Calculated properties

Task: estimate the r2SCAN+rVV10 result for monoclinic Lu2WO6(101) with a hexagonal AlN(11-20) overlayer, lattice match 2.
Answer: W_sep 3.21 J/m^2, d_min (film–substrate) 1.70 Å and interfacial dipole energy -0.790 eV

Task: estimate the r2SCAN+rVV10 result for Pm-3m MgAg(110) on P-4m2 Si3Ge(112) [diamond structure (110)] (remark: this method failed a lab check: work of separation).
Answer: W_sep 2.09 J/m^2

Task: estimate the r2SCAN+rVV10 result for cubic La2Hf2O7(110) with a cubic YMg(110) overlayer (remark: this method failed a lab check: work of separation).
Answer: W_sep 1.19 J/m^2

Task: estimate the r2SCAN+rVV10 result for hexagonal Mg(0001) with a kagome CoSn(0001) overlayer, lattice match 3.
Answer: W_sep 2.48 J/m^2, d_min (film–substrate) 2.49 Å and contact potential 0.869 eV

Task: estimate the r2SCAN+rVV10 result for monoclinic MgMoO4(010) with a fcc Cu(110) overlayer (remark: this method failed a lab check: work of separation).
Answer: W_sep 0.467 J/m^2

Q: What does r2SCAN+rVV10 give for cubic InP(111)B with a rhombohedral Sb2TeSe2(0001) overlayer?
A: The W_sep is 0.413 J/m^2, the d_min (film–substrate) is 3.20 Å and the interfacial dipole energy is -0.587 eV.

Q: What does r2SCAN+rVV10 give for P21/c MoO2(10-1) on P-3m1 PtSe2(0001)?
A: The W_sep is 0.275 J/m^2, the d_min (film–substrate) is 2.93 Å and the contact potential is -0.134 eV.

Q: What does r2SCAN+rVV10 give for orthorhombic SrBi2Ta2O9(100) with a hexagonal Zr3Al3C5(0001) overlayer, lattice match 2 (remark: this method failed a lab check: work of separation)?
A: The W_sep is 3.31 J/m^2.

Task: estimate the r2SCAN+rVV10 result for cubic InP(111)A with a cubic Li2S(111) overlayer, lattice match 3.
Answer: W_sep 0.819 J/m^2, d_min (film–substrate) 2.51 Å and interfacial dipole energy -1.01 eV

Q: What does r2SCAN+rVV10 give for Fm-3m Al(111) on Fddd RuGa2(010) (remark: this method failed a lab check: work of separation)?
A: The W_sep is 2.67 J/m^2.

Q: What does r2SCAN+rVV10 give for orthorhombic InOF(011) with a cubic InSb(110) overlayer?
A: The W_sep is 0.720 J/m^2, the d_min (film–substrate) is 2.13 Å and the interfacial dipole energy is -0.254 eV.

Q: What does r2SCAN+rVV10 give for hexagonal Ru(0001) with a trigonal TiSe2(0001) overlayer?
A: The W_sep is 1.78 J/m^2, the d_min (film–substrate) is 2.44 Å and the contact potential is 0.408 eV.

Q: What does r2SCAN+rVV10 give for tetragonal Cu2WS4(001) with a bcc V(110) overlayer (remark: this method failed a lab check: work of separation)?
A: The W_sep is 2.71 J/m^2.

Task: estimate the r2SCAN+rVV10 result for X1-La2SiO5(010) with a cubic MgAu(100) overlayer (remark: this method failed a lab check: work of separation).
Answer: W_sep 0.855 J/m^2

Task: estimate the r2SCAN+rVV10 result for Fm-3m Pt(100) on P63/mcm Mn5Ge3(10-10), fit 2.
Answer: W_sep 4.27 J/m^2, d_min (film–substrate) 2.36 Å and contact potential 0.991 eV

Task: estimate the r2SCAN+rVV10 result for F-43m ZrCoBi(110) on I-42d CuGaSe2(110).
Answer: W_sep 1.41 J/m^2, d_min (film–substrate) 2.23 Å and interfacial dipole energy -0.919 eV

Q: What does r2SCAN+rVV10 give for Pm-3m ScF3(110) on I-42d CuInS2(110)?
A: The W_sep is 1.13 J/m^2, the d_min (film–substrate) is 2.17 Å and the interfacial dipole energy is 0.752 eV.

Q: What does r2SCAN+rVV10 give for tetragonal Cu2ZnGeS4(110) with a tetragonal Ni3P(110) overlayer (remark: this method failed a lab check: work of separation)?
A: The W_sep is 1.07 J/m^2.

Task: estimate the r2SCAN+rVV10 result for tetragonal AgAuF4(110) with a tetragonal CdSiAs2(110) overlayer.
Answer: W_sep 1.82 J/m^2, d_min (film–substrate) 1.60 Å and interfacial dipole energy -0.383 eV

Task: estimate the r2SCAN+rVV10 result for trigonal Sb2Te(0001) with a bcc Mo(111) overlayer.
Answer: W_sep 2.68 J/m^2, d_min (film–substrate) 2.74 Å and contact potential -0.339 eV

Q: What does r2SCAN+rVV10 give for P-3m1 TiSe2(0001) on I4/mmm Na4OI2(001) (remark: this method failed a lab check: work of separation)?
A: The W_sep is 0.224 J/m^2.

Q: What does r2SCAN+rVV10 give for Cm InGa3N4(010) [wurtzite (11-20)] on R-3 CrCl3(0001)?
A: The W_sep is 0.289 J/m^2, the d_min (film–substrate) is 3.03 Å and the interfacial dipole energy is 0.196 eV.

Q: What does r2SCAN+rVV10 give for tetragonal CuGaSe2(101) with a X1-La2SiO5(100) overlayer?
A: The W_sep is 0.655 J/m^2, the d_min (film–substrate) is 1.96 Å and the interfacial dipole energy is -1.63 eV.

Q: What does r2SCAN+rVV10 give for trigonal B2O3(01-11) with a trigonal BaMg2As2(10-11) overlayer?
A: The W_sep is 0.890 J/m^2, the d_min (film–substrate) is 1.98 Å and the interfacial dipole energy is -1.18 eV.

Q: What does r2SCAN+rVV10 give for orthorhombic LaYO3(100) with a fcc Au(100) overlayer (remark: this method failed a lab check: work of separation)?
A: The W_sep is 1.13 J/m^2.

Q: What does r2SCAN+rVV10 give for β-WP2(010) with a cubic FeNi3(100) overlayer?
A: The W_sep is 3.28 J/m^2, the d_min (film–substrate) is 2.15 Å and the contact potential is -0.178 eV.

Task: estimate the r2SCAN+rVV10 result for cubic Ge(100) with a rhombohedral RbLuS2(0001) overlayer, lattice match 2.
Answer: W_sep 0.398 J/m^2, d_min (film–substrate) 3.54 Å and interfacial dipole energy -3.33 eV

Task: estimate the r2SCAN+rVV10 result for orthorhombic BaSiN2(010) with a hexagonal Mg(0001) overlayer (remark: this method failed a lab check: work of separation).
Answer: W_sep 0.396 J/m^2

Task: estimate the r2SCAN+rVV10 result for orthorhombic Ca2SiO4(100) with a Ruddlesden-Popper Ba2ZrS4(001) overlayer.
Answer: W_sep 0.907 J/m^2, d_min (film–substrate) 2.56 Å and interfacial dipole energy 1.02 eV

Q: What does r2SCAN+rVV10 give for tetragonal CuInS2(110) with an antifluorite Mg2Si(110) overlayer?
A: The W_sep is 1.19 J/m^2, the d_min (film–substrate) is 2.30 Å and the interfacial dipole energy is -0.703 eV.

Q: What does r2SCAN+rVV10 give for tetragonal Sr2TiO4(001) with a tetragonal AlInAs2(001) [zincblende (100)] overlayer?
A: The W_sep is 0.762 J/m^2, the d_min (film–substrate) is 2.15 Å and the interfacial dipole energy is 2.60 eV.

Q: What does r2SCAN+rVV10 give for cubic SnTe(100) with a fcc Pb(100) overlayer (remark: this method failed a lab check: work of separation)?
A: The W_sep is 0.604 J/m^2.